1. Si(110) surface with all other surface sites capped by H, reaction SiCl4(g) → SiCl3* + Cl* (dissociative adsorption) at two top atoms that face each other across a trough (bare Si and bare Si), surface supercell of 1.25 nm²: r2SCAN+rVV10 (remark: not checked against measurements) E_ads before reaction (negative = bound) -0.32 eV, product energy referenced to the separated reactants -2.21 eV
2. α-cristobalite SiO₂(101) at a hydroxyl coverage of 4.9 nm⁻² (one OH per silanol Si), reaction O-SiHMe2* + H2O → O-SiMe2(OH)* + H2 (co-reactant's ligand exchange; following O-H* + SiH2Me2 → O-SiHMe2* + H2; the grafted Si is bonded to one O of the surface), simulation cell of area 1.63 nm²: HSE06-D3(BJ)//r2SCAN+rVV10 with a CCSD(T) cluster correction (remark: not checked against measurements) adsorption energy E_ads of the reactant (negative = exothermic) -0.62 eV, ΔE from infinitely separated reactants to infinitely separated products -1.35 eV, ΔE (separated reactants → adsorbed products, before desorption) -1.43 eV, desorption energy of the gas-phase product 0.08 eV
3. clean adatom-covered Ge(111)-(2×2) surface, reaction AsCl3(g) → AsCl2* + Cl* (dissociative adsorption; AsCl2 goes to the Ge rest atom and Cl to the Ge adatom) at an adatom and the nearest rest atom (bare Ge and bare Ge), surface supercell of 1.66 nm²: HSE06-D3(BJ)//r2SCAN+rVV10 (remark: not checked against measurements) E_ads before reaction (negative = bound) -0.86 eV, product energy referenced to the separated reactants -2.16 eV
4. clean (10-10) facet of GaN, etch step NF3(g) → 3 F (each on 1 Ga) + N (on 1 N), which frees N2, with the surface's Ga-N formed, and Ga-N and Ga-N parted (NF3 breaking its N-F bond), in-plane cell area of 0.99 nm²: HSE06-D3(BJ)//r2SCAN+rVV10 (remark: not checked against measurements) adsorption energy E_ads before reaction (negative = exothermic) -0.32 eV, relative energy of the product (separated reactants = 0) -8.06 eV